Calculated properties

HSE06 on r2SCAN geometries run on InGaZnO4 in a low-density amorphous state at 5.53 g/cm³, In atom (neighbours O at 2.05, 2.09, 2.13, 2.16 and 2.26 Å; nearest metal Ga at 3.25 Å; 4.47 Å from the defect) at an O vacancy (charge +1; the missing O was bonded to 2 In and 1 Ga; nearest metals Ga at 1.9 Å, In at 1.9 Å, In at 2.5 Å, Zn at 3.2 Å and In at 3.5 Å) (remark: not checked against measurements; a learned potential made the glass; this method's Ga and In couplings were 30 to 70% too small in two measured radicals; the isotropic part lacks core polarization; this form is never the stable one in HSE06) finished: isotropic ¹¹⁵In hyperfine coupling = 74.9 MHz, principal ¹¹⁵In hyperfine value (smallest in size) = 71.5 MHz, principal ¹¹⁵In hyperfine value (middle in size) = 71.8 MHz, principal ¹¹⁵In hyperfine value (largest in size) = 81.2 MHz
a collision-limit estimate on ωB97M-V//PBE0-D3(BJ) run on the gas-phase reaction AuF → Au + F (remark: not checked against measurements) finished: log10 of an upper bound on the high-pressure rate constant in s⁻¹ (200 °C) = -17.9, log10 of an upper bound on the high-pressure rate constant in s⁻¹ (300 °C) = -12.2, log10 of an upper bound on the high-pressure rate constant in s⁻¹ (400 °C) = -8.1